Computed values

CaAgZn₄ in F4̄3m, No. 216, neutral V_Zn, calculated in a cell of 24 atoms by r2SCAN meta-GGA => average outward movement of the atoms coordinating the defect site 0.002 Å, largest displacement magnitude among host-lattice atoms 0.111 Å
Ni4Zn in R-3m, neutral Zn vacancy, 35-atom cell by DFT (PBEsol) => average outward movement of the atoms coordinating the defect site -0.038 Å, largest displacement magnitude among host-lattice atoms 0.072 Å
MgLaPdSi₂ in I4̄m2, No. 119, neutral Mg_Pd, calculated in a cell of 25 atoms by r2SCAN meta-GGA => average outward movement of the atoms coordinating the defect site 0.077 Å, largest displacement magnitude among host-lattice atoms 0.083 Å
SrPtZn in P4/nmm, No. 129, neutral V_Sr, calculated in a cell of 24 atoms by r2SCAN meta-GGA => average outward movement of the atoms coordinating the defect site -0.011 Å, largest displacement magnitude among host-lattice atoms 0.240 Å
LaIr₂GeSi in I4mm, No. 107, neutral Ir_Si, calculated in a cell of 25 atoms by r2SCAN meta-GGA => average outward movement of the atoms coordinating the defect site 0.041 Å, largest displacement magnitude among host-lattice atoms 0.099 Å
Ta2CN in P-3m1, neutral C vacancy, 32-atom cell by r2SCAN meta-GGA => average outward movement of the atoms coordinating the defect site 0.041 Å, largest displacement magnitude among host-lattice atoms 0.108 Å
LaPt₃PdB in P3̄1m, No. 162, neutral V_B, calculated in a cell of 36 atoms by r2SCAN meta-GGA => average outward movement of the atoms coordinating the defect site 0.008 Å, largest displacement magnitude among host-lattice atoms 0.114 Å
Mg₄Ni₅Sn₆ in Cm, No. 8, neutral V_Mg (site 3 of 4), calculated in a cell of 45 atoms by r2SCAN meta-GGA => average outward movement of the atoms coordinating the defect site -0.056 Å, largest displacement magnitude among host-lattice atoms 0.057 Å
Pt₅Ag₇ in Pm, No. 6, neutral V_Pt (site 1 of 5), calculated in a cell of 36 atoms by r2SCAN meta-GGA => average outward movement of the atoms coordinating the defect site -0.040 Å, largest displacement magnitude among host-lattice atoms 0.099 Å
SnGeSi2O8 in P2/m, neutral Si vacancy, 48-atom cell by r2SCAN meta-GGA => average outward movement of the atoms coordinating the defect site 0.191 Å, largest displacement magnitude among host-lattice atoms 0.304 Å
Sc₄GeSe₃ in I4/mmm, No. 139, neutral V_Se (site 2 of 2), calculated in a cell of 32 atoms by r2SCAN meta-GGA => average outward movement of the atoms coordinating the defect site 0.008 Å, largest displacement magnitude among host-lattice atoms 0.048 Å
AlCl₃ in R3̄, No. 148, neutral V_Cl, calculated in a cell of 32 atoms by r2SCAN+D3(BJ) => average outward movement of the atoms coordinating the defect site -0.030 Å, largest displacement magnitude among host-lattice atoms 0.208 Å